Computed values

Li2CdSiS2Se2 (Cc), -0.75% biaxial strain parallel to (001) by r2SCAN meta-GGA -> harmonic average of the effective mass of holes over crystal directions 0.926 m₀, strain energy 0.749 meV atom⁻¹, average in-plane stress (σ_xx + σ_yy)/2 (tensile > 0) -0.649 GPa
LiAlS2 (R-3m) by mBJ (remark: doubtful) -> harmonic average of the effective mass of holes over crystal directions 0.876 m₀
CaMg5As4 (P-3m1), biaxially strained by +2% in the (0001) plane, cell otherwise fixed by DFT-LDA -> harmonic average of the effective mass of holes over crystal directions 0.184 m₀, strain energy 7.826 meV atom⁻¹, average in-plane stress (σ_xx + σ_yy)/2 (tensile > 0) 2.842 GPa
A-type Y2O3 (P-3m1), -3.6% uniaxial strain along [1-100], other dimensions held by r2SCAN meta-GGA -> harmonic average of the effective mass of holes over crystal directions 0.920 m₀, strain energy 15.84 meV atom⁻¹, σ_uniaxial (tensile > 0) -10.30 GPa
ZrSnSe2S2 (P-4), at 4.5 GPa by DFT-LDA (remark: doubtful) -> harmonic average of the effective mass of holes over crystal directions 0.909 m₀
zinc-blende magnesium telluride, at a pressure of 3 GPa by GLLB-SC -> harmonic average of the effective mass of holes over crystal directions 0.487 m₀
C10H6Se2 (P-1), at a pressure of 1.5 GPa by r2SCAN+D3(BJ) -> harmonic average of the effective mass of holes over crystal directions 1.656 m₀
YTaBi2O8 (Imm2) by HSE06 hybrid DFT (remark: doubtful) -> harmonic average of the effective mass of holes over crystal directions 1.420 m₀
MnNiSe2O8 (P-3m1) by DFT (PBEsol) (remark: not the ground state; doubtful) -> harmonic average of the effective mass of holes over crystal directions 2.996 m₀
Mg8SeTe7 (Pmm2) by DFT (PBEsol) -> harmonic average of the effective mass of holes over crystal directions 0.420 m₀
C16H4Cl4N4 (P-1), -0.5% biaxial strain parallel to (010) by r2SCAN+D3(BJ)-ATM (remark: doubtful) -> harmonic average of the effective mass of holes over crystal directions 1.531 m₀
orthorhombic tridymite (silicon(IV) oxide) (C2221), sheared by +3.6% between the [001] and [100] axes by PBEsol+D3 (remark: doubtful) -> harmonic average of the effective mass of holes over crystal directions 2.843 m₀
NaH2I (P21/m) by SCAN+rVV10 (remark: doubtful) -> harmonic average of the effective mass of holes over crystal directions 1.288 m₀
Cd4ScAlO7 (P63/mmc), constrained to the Zn4ScAlO7 lattice by r2SCAN meta-GGA (remark: doubtful) -> harmonic average of the effective mass of holes over crystal directions 1.115 m₀
cubic boron monoarsenide (F-43m) by DFT (PBEsol) -> harmonic average of the effective mass of holes over crystal directions 0.229 m₀
lithium niobate-type magnesium titanium trioxide by r2SCAN meta-GGA -> harmonic average of the effective mass of holes over crystal directions 1.980 m₀
Mg2Al2Te5 (P-3m1) by rev-vdW-DF2 -> harmonic average of the effective mass of holes over crystal directions 0.763 m₀
MnSnCl6 (P312) by r2SCAN meta-GGA (remark: not the ground state; doubtful) -> harmonic average of the effective mass of holes over crystal directions 1.036 m₀
silver(I) metaphosphate (AgPO3) (R-3) by DFT (PBEsol) (remark: doubtful) -> harmonic average of the effective mass of holes over crystal directions 1.499 m₀
Al7P6Sb (Cm), at a pressure of 2 GPa by DFT (PBEsol) -> harmonic average of the effective mass of holes over crystal directions 0.339 m₀
CuAl3As2Te2 (P-4m2) by DFT (PBEsol) -> harmonic average of the effective mass of holes over crystal directions 0.264 m₀, Hill shear modulus 30.92 GPa, E_VRH 80.02 GPa, C11 114.0 GPa, C12 30.44 GPa
Na2PtC6N6 (P-31m) by DFT (PBEsol) (remark: doubtful) -> harmonic average of the effective mass of holes over crystal directions 3.428 m₀
K2PdHg2Cl8 (C2/m), -1.5% biaxial strain parallel to (100) by DFT (PBEsol) (remark: doubtful) -> harmonic average of the effective mass of holes over crystal directions 2.493 m₀
AgLi2InF6 (R3) by r2SCAN meta-GGA (remark: doubtful) -> harmonic average of the effective mass of holes over crystal directions 6.360 m₀